First-principles data

When Mg4Zn3CdS8 (space group C2) is calculated with HSE06 hybrid DFT, the calculated VBM–CBM gap is 3.69 eV.

When Ge<sub>2</sub>Si<sub>2</sub>Sn (space group No. 44) (under uniaxial strain of +3% in the [100] direction) is calculated with DFT (PBEsol), the calculated VBM–CBM gap is 0.00 eV.

When CsPo (space group No. 55) (biaxially strained by +3% in the (001) plane) is calculated with DD-r²SCANH, the calculated VBM–CBM gap is 1.59 eV.

When AlAu<sub>2</sub> (space group No. 15) is calculated with DFT-LDA, the calculated VBM–CBM gap is 0.00 eV. Experiment gives AlAu2 (phase not stated) a band gap of 0 eV (metallic, no gap).

When NbO<sub>5</sub>Sb (space group No. 129) is calculated with HSE06 hybrid DFT, the calculated VBM–CBM gap is 3.90 eV.

We ran r2SCAN meta-GGA on OPt<sub>2</sub>Se (space group No. 123) and found that its calculated VBM–CBM gap is 0.00 eV.

We ran DFT-LDA on AlIn<sub>5</sub>P<sub>5</sub>Sb (space group No. 25) (uniaxially strained by +2% along [100], zero transverse strain) (remark: doubtful: the gap is so narrow that the bands may be crossed or inverted) and found that its calculated VBM–CBM gap is 0.03 eV.

We ran HSE06 hybrid DFT on Y4Ir3Au (space group P4/mmm) (+3% uniaxial strain along [100]) and found that its calculated VBM–CBM gap is 0.00 eV.

We ran r2SCAN meta-GGA on BiIn (space group No. 129) (uniaxially strained by +2% along [110], zero transverse strain) and found that its calculated VBM–CBM gap is 0.00 eV.

We ran MS1 on NbV2Ge (space group Ama2) and found that its calculated VBM–CBM gap is 0.00 eV.

We ran HISS on CCa<sub>3</sub> (space group No. 67) and found that its calculated VBM–CBM gap is 0.00 eV.

When Ca<sub>2</sub>O<sub>6</sub>SeZn (space group No. 148) is calculated with HSE06 hybrid DFT, the calculated VBM–CBM gap is 3.34 eV.

We ran HSE06 hybrid DFT on CdO<sub>6</sub>SnZn<sub>3</sub> (space group No. 160) ([1-100]–[0001] shear strain: +6.75%) and found that its calculated VBM–CBM gap is 1.29 eV.

We ran r2SCAN meta-GGA on Au<sub>5</sub>FePtRh (space group No. 25) and found that its calculated VBM–CBM gap is 0.00 eV.

We ran r2SCAN meta-GGA on Sr2Au10AlGa (space group P-4m2) (-3% uniaxial strain along [001], other dimensions held) and found that its calculated VBM–CBM gap is 0.00 eV.

We ran DFT (PBEsol) on Mo<sub>3</sub>Nb<sub>4</sub>W<sub>2</sub> (space group No. 164) (biaxially strained by -0.5% in the (0001) plane) and found that its calculated VBM–CBM gap is 0.00 eV.